Simulation summary

Formula; Space group; Functional; Formation energy from the elements [eV atom⁻¹]
Cl6Cs2LiMn; #12; r2SCAN+U+rVV10; -1.92